An Au substitutional on Fe in Sc2FeCo3 (space group R-3m) (1 out of 4) was studied in PET-OMat-S (machine-learned potential), where its ΔE_sub equals -0.2 eV. Within PET-OMat-S (machine-learned potential), a vanadium substitutional on Ti in P-Ti3AlC (1 out of 24) is found to have a ΔE_sub of 0.6 eV. A Sn substitutional on Si in Zr2Ge3SiN8 (space group R3m) (1 out of 4) was studied in GGA-PBEsol, where its ΔE_sub equals 2.0 eV. A Sn substitutional on Al (next to 2 Ag and 10 Al) in AgAl7 (space group Fm-3m) (1 out of 28) was studied in r2SCAN+D3(BJ), where its ΔE_sub equals 0.8 eV. A C substitutional on B in Mn2Co21B6 (space group Fm-3m) (1 out of 6) was studied in r²SCAN, where its ΔE_sub equals 1.0 eV. Within rev-vdW-DF2, a Zr substitutional on Ti in TiCl2 (titanium dichloride) (space group Fmm2) (1 out of 12) is found to have a ΔE_sub of -0.3 eV. A C substitutional on Ge (site 8 of 8) in Sn3Ge8Si (space group Cm) (1 out of 24) was studied in optB86b-vdW (remark: doubtful: it includes the strain energy of another functional's geometry), where its ΔE_sub equals 2.8 eV. Within LDA, a Pt substitutional on Ru in Ba2LaRuO6 (space group R-3) (1 out of 4) (remark: not the ground state; doubtful: it includes the strain energy of another functional's geometry) is found to have a ΔE_sub of 1.2 eV. A Ge substitutional on C (site 2 of 2) in CsCaCO3F (space group P-62m) (1 out of 6) was studied in r²SCAN (remark: doubtful), where its ΔE_sub equals 1.9 eV. An In substitutional on Ti in W2TiMoTe8 (space group Pmm2) (1 out of 4) was studied in r²SCAN (remark: doubtful: it includes the strain energy of another functional's geometry), where its ΔE_sub equals 3.1 eV. An In substitutional on Ge in GeAs2Te4 (space group R-3m) (1 out of 4) was studied in LDA (remark: doubtful: it includes the strain energy of another functional's geometry), where its ΔE_sub equals -0.3 eV. An Ag substitutional on Mg in Ba2MgAl2As4 (space group P-1) (1 out of 4) was studied in r²SCAN (remark: doubtful), where its ΔE_sub equals 1.8 eV. A Mn substitutional on Fe in FeIrO4 (space group I41md) (1 out of 4) was studied in vdW-DF-cx (remark: doubtful: it includes the strain energy of another functional's geometry), where its ΔE_sub equals -0.8 eV. In substituting for Cd in Mg2CdHgSe4 (space group P3m1) (1 in 4) was studied in r2SCAN+D3(BJ), where its ΔE_sub equals 0.9 eV. Within r²SCAN, a Cd substitutional on Pb (3-fold site) in Pb3O4 (red lead) (space group P42/mbc) (1 out of 12) is found to have a ΔE_sub of 0.8 eV. Bi substituting for Ni in L12 Ni3Fe (space group Pm-3m) (1 in 24) was studied in PET-OMat-S (machine-learned potential), where its ΔE_sub equals 2.2 eV. A Si substitutional on Ga in CaMg5Ga2 (space group Immm) (1 out of 6) was studied in GGA-PBEsol, where its ΔE_sub equals 0.1 eV. A Sn substitutional on Si (site 6 of 7) in Si7C3Ge4 (space group P1) (1 out of 14) was studied in mBEEF (remark: doubtful: it includes the strain energy of another functional's geometry), where its ΔE_sub equals 0.6 eV. Within r2SCAN+rVV10, Hf substituting for Zn in ZnSnSb2 (space group I-42d) (1 in 8) (remark: doubtful: it includes the strain energy of another functional's geometry) is found to have a ΔE_sub of 1.6 eV. Zn substituting for Al (site 2 of 3) in InAl3P4 (space group Pm) (1 in 12) was studied in GGA-PBEsol, where its ΔE_sub equals 1.4 eV. A Zr substitutional on Ta in TaVAl6 (space group P4/mmm) (1 out of 4) was studied in WC (remark: doubtful: it includes the strain energy of another functional's geometry), where its ΔE_sub equals -0.5 eV. Within HSE, an As substitutional on Se (next to 6 Pb) in Pb3Sn2S3Se2 (space group Cm) (1 out of 6) (remark: doubtful: it includes the strain energy of another functional's geometry) is found to have a ΔE_sub of 1.5 eV. A Si substitutional on Al in MgAu4Zn2Al (space group R-3m) (1 out of 4) was studied in MACE-MPA-0 (machine-learned potential), where its ΔE_sub equals 1.3 eV. A Pd substitutional on Rh (8-fold site) in ScRh4Ga3 (space group R-3m) (1 out of 16) was studied in MACE-MPA-0 (machine-learned potential), where its ΔE_sub equals 0.4 eV. Within GGA-PBEsol, an O substitutional on N (site 4 of 4) in YSc6N7 (space group Immm) (1 out of 14) is found to have a ΔE_sub of -3.2 eV. A Co substitutional on Ir (site 2 of 2) in VCrIr6 (space group P-6m2) (1 out of 18) was studied in GGA-PBEsol, where its ΔE_sub equals 0.4 eV. A N substitutional on O (site 2 of 3) in HgZn3O4 (space group Pmn21) (1 out of 16) was studied in SevenNet-l3i5 (machine-learned potential), where its ΔE_sub equals 3.8 eV. Within r2SCAN+SOC, a Ti substitutional on Sc (site 1 of 2) in Sc2GaAl3N6 (space group P4mm) (1 out of 8) is found to have a ΔE_sub of 0.6 eV. Sb substituting for Se in CdHg2S2Se (space group C2) (1 in 4) was studied in r2SCAN+D3(BJ), where its ΔE_sub equals 1.4 eV. Within GGA-PBEsol, Li substituting for Pt in L12 MnPt3 (space group Pm-3m) (1 in 24) (remark: doubtful) is found to have a ΔE_sub of -0.1 eV. A Na substitutional on Ni in L12 PtNi3 (space group Pm-3m) (1 out of 24) was studied in r2SCAN+rVV10 (remark: doubtful: it includes the strain energy of another functional's geometry), where its ΔE_sub equals 1.5 eV. A Ba substitutional on Fr in FrNa2Cu3P2 (space group R-3m) (1 out of 4) was studied in HSE (remark: doubtful: it includes the strain energy of another functional's geometry), where its ΔE_sub equals -0.5 eV.